{"compound": "a-InGaO (In:Ga = 3:1)", "system": "O atom (bonded to 3 In and 1 Ga; 2.85 Å from the defect) at an O vacancy holding one H (charge +1; as H on metal; the missing O was bonded to 3 In; nearest metals In at 2.2 Å, In at 2.5 Å, In at 2.6 Å, In at 2.8 Å and Ga at 3.0 Å)", "method": "r²SCAN", "remark": "not checked against measurements; a learned potential made the glass; without the cell's charged background, about 0.2 eV higher per unit of positive charge; with the core hole its sign may differ", "initial-state O 1s core-level shift (CLS) from the mean O binding energy in the defect-free film [eV]": 0.04, "initial-state O 1s core-level binding energy shift relative to the same atom in the defect-free structure [eV]": 0.01}
{"compound": "a-InZnO (In:Zn = 1:2)", "system": "O atom (bonded to 1 In and 3 Zn; 3.39 Å from the defect) at an O vacancy (charge 0; the missing O was bonded to 2 In and 1 Zn; nearest metals Zn at 1.6 Å, In at 1.7 Å, In at 1.8 Å, In at 3.3 Å and Zn at 3.6 Å)", "method": "r²SCAN", "remark": "not checked against measurements; a learned potential made the glass; with the core hole its sign may differ", "initial-state O 1s core-level shift (CLS) from the mean O binding energy in the defect-free film [eV]": -0.10, "initial-state O 1s core-level binding energy shift relative to the same atom in the defect-free structure [eV]": 0.02}
{"compound": "a-InGaO (In:Ga = 1:1)", "system": "O atom (bonded to 3 Ga; 3.83 Å from the defect) at an O vacancy holding one H (charge -1; as H on metal; the missing O was bonded to 1 In and 2 Ga; nearest metals Ga at 2.0 Å, Ga at 2.2 Å, In at 2.3 Å, In at 2.8 Å and In at 3.5 Å)", "method": "r²SCAN", "remark": "not checked against measurements; a learned potential made the glass; metals trap two of the electrons, and in HSE06 such forms are almost never as stable as charge +1; includes a lasting rearrangement of the glass; without the cell's charged background, about 0.2 eV higher per unit of positive charge; with the core hole its sign may differ", "initial-state O 1s core-level shift (CLS) from the mean O binding energy in the defect-free film [eV]": -0.23, "initial-state O 1s core-level binding energy shift relative to the same atom in the defect-free structure [eV]": -0.04}
{"compound": "a-GaZnO (Ga:Zn = 2:1)", "system": "O atom (bonded to 3 Ga; 2.74 Å from the defect) at an O vacancy holding one H (charge +1; as H on metal; the missing O was bonded to 3 Ga; nearest metals Ga at 1.8 Å, Ga at 1.9 Å, Ga at 2.8 Å, Ga at 3.5 Å and Ga at 3.7 Å)", "method": "r²SCAN", "remark": "not checked against measurements; a learned potential made the glass; includes a lasting rearrangement of the glass; without the cell's charged background, about 0.2 eV higher per unit of positive charge; with the core hole its sign may differ", "initial-state O 1s core-level shift (CLS) from the mean O binding energy in the defect-free film [eV]": 0.45, "initial-state O 1s core-level binding energy shift relative to the same atom in the defect-free structure [eV]": -0.25}
{"compound": "a-InGaO (In:Ga = 1:5)", "system": "O atom (bonded to 3 Ga; 2.92 Å from the defect) at an O vacancy (charge 0; the missing O was bonded to 1 In and 2 Ga; nearest metals In at 1.4 Å, Ga at 1.5 Å, Ga at 2.5 Å, In at 3.4 Å and Ga at 3.6 Å)", "method": "r²SCAN", "remark": "not checked against measurements; a learned potential made the glass; with the core hole its sign may differ", "initial-state O 1s core-level shift (CLS) from the mean O binding energy in the defect-free film [eV]": 0.16, "initial-state O 1s core-level binding energy shift relative to the same atom in the defect-free structure [eV]": -0.01}
{"compound": "non-crystalline In–Ga–Zn oxide with [In]:[Ga]:[Zn] = 2:3:1", "system": "O atom (bonded to 4 In; 3.87 Å from the defect) at interstitial H (charge +1; as a hydroxyl; nearest metals Ga at 2.5 Å, Ga at 2.6 Å, Ga at 2.6 Å, Zn at 2.7 Å and In at 2.8 Å)", "method": "r²SCAN", "remark": "not checked against measurements; a learned potential made the glass; without the cell's charged background, about 0.2 eV higher per unit of positive charge; with the core hole its sign may differ", "initial-state O 1s core-level shift (CLS) from the mean O binding energy in the defect-free film [eV]": 0.35, "initial-state O 1s core-level binding energy shift relative to the same atom in the defect-free structure [eV]": -0.01}
{"compound": "a-GaZnO (Ga:Zn = 1:1)", "system": "O atom (bonded to 2 Ga and 1 Zn; 3.02 Å from the defect) at an O vacancy with one H 2.2 Å away (charge -1; as H on metal; the missing O was bonded to 2 Ga and 2 Zn; the metals nearest to the vacant site are Ga at 1.4 Å, Ga at 1.6 Å, Zn at 2.1 Å, Zn at 2.6 Å and Zn at 2.7 Å)", "method": "r²SCAN", "remark": "not checked against measurements; a learned potential made the glass; metals trap two of the electrons; without the cell's charged background, about 0.2 eV higher per unit of positive charge; with the core hole its sign may differ", "initial-state O 1s core-level shift (CLS) from the mean O binding energy in the defect-free film [eV]": -0.39, "initial-state O 1s core-level binding energy shift relative to the same atom in the defect-free structure [eV]": -0.40}
{"compound": "non-crystalline In–Ga–Zn oxide with [In]:[Ga]:[Zn] = 1:3:2", "system": "O atom (bonded to 1 Ga and 3 Zn; 3.06 Å from the defect) at an O vacancy holding one H (charge -1; as H on metal; the missing O was bonded to 2 Ga and 1 Zn; nearest metals Ga at 1.5 Å, Ga at 1.6 Å, Zn at 2.0 Å, Ga at 3.5 Å and Zn at 3.5 Å)", "method": "r²SCAN", "remark": "not checked against measurements; a learned potential made the glass; metals trap two of the electrons, and in HSE06 such forms are almost never as stable as charge +1; without the cell's charged background, about 0.2 eV higher per unit of positive charge; with the core hole its sign may differ", "initial-state O 1s core-level shift (CLS) from the mean O binding energy in the defect-free film [eV]": -0.06, "initial-state O 1s core-level binding energy shift relative to the same atom in the defect-free structure [eV]": -0.07}
{"compound": "a-GaZnO (Ga:Zn = 5:1)", "system": "O atom (bonded to 2 Ga and 1 Zn; 2.78 Å from the defect) at an O vacancy (charge 0; the missing O was bonded to 3 Ga; nearest metals Ga at 1.6 Å, Ga at 1.7 Å, Ga at 2.1 Å, Zn at 2.8 Å and Ga at 3.0 Å)", "method": "r²SCAN", "remark": "not checked against measurements; a learned potential made the glass; with the core hole its sign may differ", "initial-state O 1s core-level shift (CLS) from the mean O binding energy in the defect-free film [eV]": -0.18, "initial-state O 1s core-level binding energy shift relative to the same atom in the defect-free structure [eV]": 0.09}
{"compound": "amorphous In-Ga-Zn oxide (In:Ga:Zn = 3:1:1)", "system": "O atom (bonded to 3 In; 3.75 Å from the defect) at an O vacancy (charge 0; the missing O was bonded to 4 In; nearest metals In at 1.8 Å, In at 2.1 Å, In at 2.4 Å, In at 2.6 Å and In at 3.8 Å)", "method": "r²SCAN", "remark": "not checked against measurements; a learned potential made the glass; with the core hole its sign may differ", "initial-state O 1s core-level shift (CLS) from the mean O binding energy in the defect-free film [eV]": -0.08, "initial-state O 1s core-level binding energy shift relative to the same atom in the defect-free structure [eV]": -0.02}
{"compound": "non-crystalline In–Ga–Zn oxide with [In]:[Ga]:[Zn] = 5:1:3", "system": "O atom (bonded to 2 In and 2 Zn; 3.40 Å from the defect) at an O vacancy holding one H (charge +1; as H on metal; the missing O was bonded to 2 In and 2 Zn; nearest metals Zn at 1.9 Å, Zn at 2.0 Å, In at 2.2 Å, In at 2.4 Å and Ga at 3.3 Å)", "method": "r²SCAN", "remark": "not checked against measurements; a learned potential made the glass; without the cell's charged background, about 0.2 eV higher per unit of positive charge; with the core hole its sign may differ", "initial-state O 1s core-level shift (CLS) from the mean O binding energy in the defect-free film [eV]": -0.44, "initial-state O 1s core-level binding energy shift relative to the same atom in the defect-free structure [eV]": -0.05}
{"compound": "amorphous In-Ga oxide (In:Ga = 1:2)", "system": "O atom (neighbours Ga at 1.85 Å (which has 4 O), In at 2.17 Å (6 O), Ga at 2.21 Å (5 O), In at 2.28 Å (6 O); 3.78 Å from the defect) at an O vacancy holding one H (charge +1; as H on metal; the missing O was bonded to 3 Ga; nearest metals Ga at 1.9 Å, Ga at 2.3 Å, Ga at 2.7 Å, Ga at 2.9 Å and Ga at 2.9 Å)", "method": "r²SCAN", "remark": "not checked against measurements; a learned potential made the glass; without the cell's charged background, about 0.2 eV higher per unit of positive charge; with the core hole its sign may differ", "initial-state O 1s core-level shift (CLS) from the mean O binding energy in the defect-free film [eV]": 0.13, "initial-state O 1s core-level binding energy shift relative to the same atom in the defect-free structure [eV]": 0.44}
{"compound": "a-InGaO (In:Ga = 2:1)", "system": "O atom (bonded to 2 In and 1 Ga; 3.26 Å from the defect) at an O vacancy holding one H (charge -1; as H on metal; the missing O was bonded to 2 In and 2 Ga; nearest metals In at 1.9 Å, Ga at 1.9 Å, Ga at 2.1 Å, In at 2.6 Å and Ga at 3.5 Å)", "method": "r²SCAN", "remark": "not checked against measurements; a learned potential made the glass; metals trap two of the electrons, and in HSE06 such forms are almost never as stable as charge +1; without the cell's charged background, about 0.2 eV higher per unit of positive charge; with the core hole its sign may differ", "initial-state O 1s core-level shift (CLS) from the mean O binding energy in the defect-free film [eV]": -0.07, "initial-state O 1s core-level binding energy shift relative to the same atom in the defect-free structure [eV]": -0.34}
{"compound": "non-crystalline In–Ga–Zn oxide with [In]:[Ga]:[Zn] = 2:1:1", "system": "O atom (of a hydroxyl; neighbours In at 2.18 Å (which has 5 O), In at 2.30 Å (6 O), In at 2.31 Å (5 O); H at 0.973 Å; 0.97 Å from the defect) at an O vacancy holding two H (charge +2; as one H on metal and a hydroxyl; the missing O was bonded to 1 In, 2 Ga and 1 Zn; nearest metals Ga at 1.7 Å, Zn at 2.0 Å, In at 2.2 Å, Ga at 2.9 Å and In at 3.8 Å)", "method": "r²SCAN", "remark": "not checked against measurements; a learned potential made the glass; without the cell's charged background, about 0.2 eV higher per unit of positive charge; with the core hole its sign may differ", "initial-state O 1s core-level shift (CLS) from the mean O binding energy in the defect-free film [eV]": 0.97, "initial-state O 1s core-level binding energy shift relative to the same atom in the defect-free structure [eV]": 0.85}
{"compound": "non-crystalline In–Ga–Zn oxide with [In]:[Ga]:[Zn] = 3:2:1", "system": "O atom (bonded to 3 In and 1 Zn; 3.96 Å from the defect) at interstitial H (charge -1; as a hydroxyl; nearest metals Ga at 2.3 Å, Zn at 2.6 Å, In at 2.7 Å, Ga at 2.7 Å and Ga at 3.0 Å)", "method": "r²SCAN", "remark": "not checked against measurements; a learned potential made the glass; it may ionize in a larger cell; metals trap two of the electrons, and in HSE06 such forms are almost never as stable as charge +1; without the cell's charged background, about 0.2 eV higher per unit of positive charge; with the core hole its sign may differ", "initial-state O 1s core-level shift (CLS) from the mean O binding energy in the defect-free film [eV]": 0.05, "initial-state O 1s core-level binding energy shift relative to the same atom in the defect-free structure [eV]": 0.24}
{"compound": "a-GaZnO (Ga:Zn = 1:5)", "system": "O atom (bonded to 4 Zn; 2.81 Å from the defect) at an O vacancy (charge +2; the missing O was bonded to 5 Zn; nearest metals Zn at 2.3 Å, Zn at 2.3 Å, Zn at 2.4 Å, Zn at 2.6 Å and Zn at 2.7 Å)", "method": "r²SCAN", "remark": "not checked against measurements; a learned potential made the glass; includes a lasting rearrangement of the glass; without the cell's charged background, about 0.2 eV higher per unit of positive charge; with the core hole its sign may differ", "initial-state O 1s core-level shift (CLS) from the mean O binding energy in the defect-free film [eV]": 0.12, "initial-state O 1s core-level binding energy shift relative to the same atom in the defect-free structure [eV]": 0.22}
{"compound": "amorphous In-Zn oxide (In:Zn = 2:1)", "system": "O atom (bonded to 3 In; 3.09 Å from the defect) at an O vacancy holding one H (charge -1; as H on metal; the missing O was bonded to 3 In; nearest metals In at 1.8 Å, In at 2.0 Å, In at 3.0 Å, In at 3.5 Å and Zn at 3.5 Å)", "method": "r²SCAN", "remark": "not checked against measurements; a learned potential made the glass; it may ionize in a larger cell; metals trap two of the electrons, and in HSE06 such forms are almost never as stable as charge +1; includes a lasting rearrangement of the glass; without the cell's charged background, about 0.2 eV higher per unit of positive charge; with the core hole its sign may differ", "initial-state O 1s core-level shift (CLS) from the mean O binding energy in the defect-free film [eV]": -0.12, "initial-state O 1s core-level binding energy shift relative to the same atom in the defect-free structure [eV]": -0.23}
{"compound": "a-InZnO (In:Zn = 1:5)", "system": "O atom (bonded to 4 Zn; 2.89 Å from the defect) at an O vacancy with one H 3.5 Å away (charge -1; as H on metal; the missing O was bonded to 1 In and 3 Zn; the metals nearest to the vacant site are In at 1.6 Å, Zn at 1.9 Å, Zn at 2.6 Å, Zn at 2.6 Å and Zn at 3.0 Å)", "method": "r²SCAN", "remark": "not checked against measurements; a learned potential made the glass; metals trap two of the electrons, and in HSE06 such forms are almost never as stable as charge +1; includes a lasting rearrangement of the glass; without the cell's charged background, about 0.2 eV higher per unit of positive charge; with the core hole its sign may differ", "initial-state O 1s core-level shift (CLS) from the mean O binding energy in the defect-free film [eV]": 0.50, "initial-state O 1s core-level binding energy shift relative to the same atom in the defect-free structure [eV]": -0.08}
{"compound": "non-crystalline In–Ga–Zn oxide with [In]:[Ga]:[Zn] = 5:1:6", "system": "O atom (bonded to 1 In, 1 Ga and 2 Zn; 3.44 Å from the defect) at an O vacancy holding two H (charge 0; as two H on metals; the missing O was bonded to 4 Zn; nearest metals Zn at 1.9 Å, Zn at 1.9 Å, Zn at 1.9 Å, Zn at 2.2 Å and Ga at 3.5 Å)", "method": "r²SCAN", "remark": "not checked against measurements; a learned potential made the glass; with the core hole its sign may differ", "initial-state O 1s core-level shift (CLS) from the mean O binding energy in the defect-free film [eV]": -0.16, "initial-state O 1s core-level binding energy shift relative to the same atom in the defect-free structure [eV]": -0.03}
{"compound": "non-crystalline In–Ga–Zn oxide with [In]:[Ga]:[Zn] = 1:2:1", "system": "O atom (bonded to 2 Ga and 1 Zn; 2.89 Å from the defect) at an O vacancy (charge 0; the missing O was bonded to 1 In and 2 Ga; nearest metals Ga at 1.4 Å, Ga at 1.5 Å, In at 3.3 Å, In at 3.4 Å and Ga at 3.5 Å)", "method": "r²SCAN", "remark": "not checked against measurements; a learned potential made the glass; includes a lasting rearrangement of the glass; with the core hole its sign may differ", "initial-state O 1s core-level shift (CLS) from the mean O binding energy in the defect-free film [eV]": -0.40, "initial-state O 1s core-level binding energy shift relative to the same atom in the defect-free structure [eV]": -0.06}
{"compound": "non-crystalline In–Ga–Zn oxide with [In]:[Ga]:[Zn] = 2:1:2", "system": "O atom (bonded to 1 In, 1 Ga and 2 Zn; 3.77 Å from the defect) at interstitial H (charge -1; as a hydroxyl; nearest metals In at 2.6 Å, In at 2.6 Å, Zn at 2.8 Å, In at 2.9 Å and Zn at 3.1 Å)", "method": "r²SCAN", "remark": "not checked against measurements; a learned potential made the glass; it may ionize in a larger cell; metals trap two of the electrons, and in HSE06 such forms are almost never as stable as charge +1; without the cell's charged background, about 0.2 eV higher per unit of positive charge; with the core hole its sign may differ", "initial-state O 1s core-level shift (CLS) from the mean O binding energy in the defect-free film [eV]": 0.41, "initial-state O 1s core-level binding energy shift relative to the same atom in the defect-free structure [eV]": -0.07}
{"compound": "non-crystalline In–Ga–Zn oxide with [In]:[Ga]:[Zn] = 1:4:1", "system": "O atom (bonded to 1 In, 1 Ga and 1 Zn; 2.82 Å from the defect) at an O vacancy holding one H (charge +1; as H on metal; the missing O was bonded to 1 In and 2 Ga; nearest metals Ga at 2.1 Å, In at 2.5 Å, Ga at 2.6 Å, Ga at 3.2 Å and Ga at 3.4 Å)", "method": "r²SCAN", "remark": "not checked against measurements; a learned potential made the glass; without the cell's charged background, about 0.2 eV higher per unit of positive charge; with the core hole its sign may differ", "initial-state O 1s core-level shift (CLS) from the mean O binding energy in the defect-free film [eV]": -0.39, "initial-state O 1s core-level binding energy shift relative to the same atom in the defect-free structure [eV]": 0.14}
{"compound": "a-InZnO (In:Zn = 1:3)", "system": "O atom (bonded to 2 In and 2 Zn; 3.00 Å from the defect) at an O vacancy holding one H (charge -1; as H on metal; the missing O was bonded to 1 In and 3 Zn; nearest metals Zn at 1.3 Å, In at 2.0 Å, Zn at 2.1 Å, Zn at 2.3 Å and Zn at 3.1 Å)", "method": "r²SCAN", "remark": "not checked against measurements; a learned potential made the glass; it may ionize in a larger cell; metals trap two of the electrons, and in HSE06 such forms are almost never as stable as charge +1; without the cell's charged background, about 0.2 eV higher per unit of positive charge; with the core hole its sign may differ", "initial-state O 1s core-level shift (CLS) from the mean O binding energy in the defect-free film [eV]": -0.12, "initial-state O 1s core-level binding energy shift relative to the same atom in the defect-free structure [eV]": -0.11}
{"compound": "non-crystalline In–Ga–Zn oxide with [In]:[Ga]:[Zn] = 1:3:6", "system": "O atom (bonded to 1 In and 2 Ga; 3.75 Å from the defect) at interstitial H (charge +1; as a hydroxyl; nearest metals Zn at 2.4 Å, Zn at 2.4 Å, Zn at 2.6 Å, Ga at 2.8 Å and Zn at 2.8 Å)", "method": "r²SCAN", "remark": "not checked against measurements; a learned potential made the glass; includes a lasting rearrangement of the glass; without the cell's charged background, about 0.2 eV higher per unit of positive charge; with the core hole its sign may differ", "initial-state O 1s core-level shift (CLS) from the mean O binding energy in the defect-free film [eV]": 0.25, "initial-state O 1s core-level binding energy shift relative to the same atom in the defect-free structure [eV]": 0.06}